When β-Ga<sub>2</sub>O<sub>3</sub>:Ge (C2/m, [Ge] = 9.5×10²⁰ cm⁻³, on 2.5% of Ga sites) (periodic array of neutral dopants, site beside 4 O, at the undoped r2SCAN lattice, site symmetry m, no spin-orbit coupling) is calculated with r²SCAN (remark: the same calculation in HSE06 missed its lab check; another form is close in energy, and other methods may prefer it), the Moss–Burstein shift from rigid-band filling of the pure host to the same electron concentration is 1.048 eV, the m*<sub>opt</sub> (undoped host, rigid bands, same electron concentration) is 0.426 mₑ and the bare plasma frequency ω<sub>p</sub> of the pristine host under rigid-band n-type doping to the same carrier density is 1.76 eV.
We ran HSE06 on r2SCAN geometries on crystalline germanium (Fd-3m) doped to 1.4×10²¹ cm⁻³ with substitutional boron (3.12 atomic percent) (periodic array of neutral dopants, at the undoped r2SCAN lattice, no spin-orbit coupling, conduction band edge taken at L) (remark: this method missed its lab check) and found that its optical gap widening in a charged cell of the undoped host with as many holes and a uniform negative background is 0.869 eV, its m*<sub>h</sub>,opt of the undoped host at matched carrier density with jellium compensation is 0.317 mₑ and its bare plasma energy of the undoped host with the same number of holes in jellium is 2.44 eV.
When Be-doped InAs (F-43m, 6.6×10²⁰ cm⁻³, 3.7% of In sites substituted) (periodic array of neutral dopants, at the undoped r2SCAN+rVV10 lattice, no spin-orbit coupling) is calculated with HSE06 on r2SCAN geometries (remark: this method missed its lab check), the shift of the absorption edge to higher energy is 0.427 eV, the optical effective mass of holes m*<sub>opt</sub> is 0.464 mₑ and the bare plasma frequency ω<sub>p</sub> is 1.40 eV.
We ran LAK on r2SCAN geometries on heavily indium-doped ZnO (P63mc, 6.25% of the zinc replaced, 2.6×10²¹ dopant atoms/cm³) (periodic array of neutral dopants, at the undoped r2SCAN lattice, no spin-orbit coupling) (remark: the same calculation in HSE06 missed its lab check) and found that its Moss–Burstein shift from rigid-band filling of the pure host to the same electron concentration is 1.965 eV, its m*<sub>opt</sub> (undoped host, rigid bands, same electron concentration) is 0.579 mₑ and its bare plasma frequency ω<sub>p</sub> of the pristine host under rigid-band n-type doping to the same carrier density is 2.51 eV.
When bulk InP (F-43m) in which C substitutes for 6.25% of the P (N_C = 1.2×10²¹ cm⁻³) (periodic array of neutral dopants, at the undoped r2SCAN+rVV10 lattice, no spin-orbit coupling) is calculated with LAK on r2SCAN geometries (remark: the same calculation in HSE06 missed its lab check), the optical band gap widening of the undoped host with the same number of holes in the rigid-band model is 0.461 eV, the m<sub>opt</sub> (pristine host, rigid-band model, equal hole density) is 0.575 mₑ and the unscreened intraband plasma energy ħω_p of the dopant-free host with the Fermi level rigidly shifted to the same hole density is 1.71 eV.
When InGaZnO<sub>4</sub>:Sc (R3m, 25% substitution on the Zn site, [Sc] = 3.1×10²¹ cm⁻³) (crystal with Ga and Zn in separate layers, periodic array of neutral dopants, at the undoped r2SCAN lattice, no spin-orbit coupling) is calculated with r²SCAN (remark: the same calculation in HSE06 missed its lab check), the Moss–Burstein shift from rigid-band filling of the pure host to the same electron concentration is 1.984 eV, the m*<sub>opt</sub> (undoped host, rigid bands, same electron concentration) is 0.659 mₑ and the bare plasma frequency ω<sub>p</sub> of the pristine host under rigid-band n-type doping to the same carrier density is 2.53 eV.
We ran r²SCAN on heavily silicon-doped GaN (P63mc, 2.78% of the gallium replaced, 1.2×10²¹ dopant atoms/cm³) (periodic array of neutral dopants, at the undoped r2SCAN lattice, no spin-orbit coupling) (remark: the same calculation in HSE06 missed its lab check) and found that its Moss–Burstein shift from rigid-band filling of the pure host to the same electron concentration is 1.526 eV, its m*<sub>opt</sub> (undoped host, rigid bands, same electron concentration) is 0.463 mₑ and its bare plasma frequency ω<sub>p</sub> of the pristine host under rigid-band n-type doping to the same carrier density is 1.91 eV.
When InAs (F-43m) with Zn on 6.25% of the In sites (1.1×10²¹ cm⁻³) (periodic array of neutral dopants, at the undoped r2SCAN+rVV10 lattice, no spin-orbit coupling) is calculated with HSE06 on r2SCAN geometries (remark: this method missed its lab check), the shift of the absorption edge to higher energy is 0.574 eV, the optical effective mass of holes m*<sub>opt</sub> is 0.477 mₑ and the bare plasma frequency ω<sub>p</sub> is 1.79 eV.
We ran HSE06 on r2SCAN geometries on InP (F-43m) with Cd on 3.12% of the In sites (6.1×10²⁰ cm⁻³) (periodic array of neutral dopants, at the undoped r2SCAN+rVV10 lattice, no spin-orbit coupling) (remark: this method missed its lab check) and found that its shift of the absorption edge to higher energy is 0.297 eV, its optical effective mass of holes m*<sub>opt</sub> is 0.497 mₑ and its bare plasma frequency ω<sub>p</sub> is 1.30 eV.
We ran TASK on r2SCAN geometries on In<sub>2</sub>O<sub>3</sub>:Sn (Ia-3, [Sn] = 4.8×10²⁰ cm⁻³, 1.56% of In sites) (periodic array of neutral dopants, site beside 6 O, at the undoped r2SCAN lattice, site symmetry -3, no spin-orbit coupling) (remark: the same calculation in HSE06 missed its lab check; another form is close in energy, and other methods may prefer it) and found that its Moss–Burstein shift from rigid-band filling of the pure host to the same electron concentration is 0.768 eV, its m*<sub>opt</sub> (undoped host, rigid bands, same electron concentration) is 0.345 mₑ and its bare plasma frequency ω<sub>p</sub> of the pristine host under rigid-band n-type doping to the same carrier density is 1.38 eV.
When heavily lanthanum-doped ZnO (P63mc, 6.25% of the zinc replaced, 2.6×10²¹ dopant atoms/cm³) (periodic array of neutral dopants, at the undoped r2SCAN lattice, no spin-orbit coupling) is calculated with TASK on r2SCAN geometries (remark: the same calculation in HSE06 missed its lab check), the Moss–Burstein shift from rigid-band filling of the pure host to the same electron concentration is 1.948 eV, the m*<sub>opt</sub> (undoped host, rigid bands, same electron concentration) is 0.559 mₑ and the bare plasma frequency ω<sub>p</sub> of the pristine host under rigid-band n-type doping to the same carrier density is 2.55 eV.
We ran r²SCAN on InGaZnO<sub>4</sub>:Nb (R3m) at a doping concentration of 7.7×10²⁰ cm⁻³ (6.25% of Ga replaced) (crystal with Ga and Zn in separate layers, periodic array of neutral dopants, at the undoped r2SCAN lattice, site symmetry m, no spin-orbit coupling) (remark: the same calculation in HSE06 missed its lab check; another form is close in energy, and other methods may prefer it) and found that its Moss–Burstein shift from rigid-band filling of the pure host to the same electron concentration is 1.005 eV, its m*<sub>opt</sub> (undoped host, rigid bands, same electron concentration) is 0.391 mₑ and its bare plasma frequency ω<sub>p</sub> of the pristine host under rigid-band n-type doping to the same carrier density is 1.64 eV.